r2SCAN meta-GGA run on Lu2Hf3ZrC3N3 in Pmma finished: bulk modulus = 227 GPa
r2SCAN+rVV10 run on Rb4MgO3 in P-1 finished: net magnetic moment = 0.00 μB/atom
r2SCAN meta-GGA run on Pm30CdN30S in R-3 finished: volume = 16.7 Å³/atom
r2SCAN+rVV10 run on Cu2CdSiS4 in Pmn21 finished: density = 4.35 g/cm³, energy above competing phases = -16 meV/atom, cohesive energy = 3.98 eV/atom; vs measured: density = 4.27 g/cm³ (orthorhombic, X-ray density)
DFT (PBEsol) run on Zr7TiNi8BAs7 in Pm finished: formation energy = -0.92 eV/atom
DFT (PBEsol) run on Ti2TaNbC4 in I-4m2 finished: formation energy = -0.83 eV/atom
r2SCAN+rVV10 run on ScI2Cl in C2/m finished: volume = 35.5 Å³/atom
r2SCAN meta-GGA run on Zr2TiC3 in P-3m1 finished: net magnetic moment = 0.00 μB/atom
r2SCAN meta-GGA run on MgCdS2 in Pna21 finished: density = 3.49 g/cm³, energy above competing phases = 10 meV/atom, cohesive energy = 3.40 eV/atom
r2SCAN meta-GGA run on V3W2O12 in Pbcn finished: volume = 15.9 Å³/atom
r2SCAN meta-GGA run on MgAs2N4 in R-3 finished: net magnetic moment = 0.00 μB/atom
r2SCAN meta-GGA run on HfNi6Si4 in P-6m2 finished: bulk modulus = 207 GPa
r2SCAN meta-GGA run on Ti4AgGa7Al4 in Pmmm finished: formation energy = -0.39 eV/atom
HSE06 hybrid DFT run on CrGeTeO8 in C2221 finished: calculated band gap = 3.42 eV
r2SCAN+D4 run on Bi2O2Te in I4/mmm finished: formation energy = -1.00 eV/atom
r2SCAN meta-GGA run on Ta2WC3 in P-3m1 finished: formation energy = -0.36 eV/atom